DFT results

Formula; Case; Theory; Remark; Result
TiN(100) (clean surface); "reaction Ru(tmm)(CO)3 → Ru(tmm)(CO)2* + CO* (Ru(tmm)(CO)3 = tricarbonyl(trimethylenemethane)ruthenium) at a full inhibitor layer of butanoic acid (bound by nPrCOOH → C4H7O2* + ½ H2; 5.6 per nm²), less one molecule per cell,, A = 1.78 nm², P = 10 Pa"; transition-state theory on optB88-vdW//r²SCAN+rVV10; "not checked against measurements; a higher saddle may lie on the way; from a constrained structure, not a true saddle; with estimated vibrations"; log10 of the probability of reaction per gas-surface collision at 250 °C -26.4
methylated amorphous SiO2 (a model of SiOCH), with 2.8 Si-CH3 and 1.4 OH per nm², carrying the product of O-H* + Mo(NMe2)4 → O-Mo(NMe2)3* + HNMe2; reaction Mo(NMe2)3* + H2 → MoH(NMe2)2* + HNMe2, 1.45 nm² cell, gas at 10 Pa; transition-state theory on optB88-vdW//r²SCAN+rVV10; "not checked against measurements; one patch of a glass that a learned potential made; the reference surface isn't in its lowest form; the reference surface relaxed to a lower form; the slab may have a lower form"; log10 of the probability of reaction per gas-surface collision at 250 °C -13.7
Ru (0001), bare; "reaction RuO4 → RuO3* + O* at a full inhibitor layer of ethanethiol (bound by EtSH → C2H5S* + ½ H2; 6.3 per nm²), A = 1.57 nm², P = 10 Pa"; transition-state theory on optB88-vdW//r²SCAN+rVV10; "not checked against measurements; each molecule is taken to wait as the bound ion; from a constrained structure, not a true saddle; the inhibitors move aside, over an unknown barrier; the rate leaves out the wait in a deeper state, so may be far too fast; the top may be a constrained point on the way into the layer; with estimated vibrations"; log10 of the probability of reaction per gas-surface collision at 250 °C -1.5
hydroxyl-covered (-111) face of monoclinic-phase HfO2 with 2.3 singly coordinated and 2.3 bridging OH species per nm²; "reaction [C4H9S]* + MoO2Cl2 → Cl* + [C4H9S]MoO2Cl at a full inhibitor layer of butanethiol (bound by BuSH + OH* → C4H9S* + H2O; 3.8 per nm²), A = 1.31 nm², P = 10 Pa"; transition-state theory on rev-vdW-DF2//r²SCAN+rVV10; "not checked against measurements; a higher saddle may lie on the way; no saddle was found; the products lie above the transition state; with estimated vibrations"; log10 of the probability of reaction per gas-surface collision at 400 °C -1.5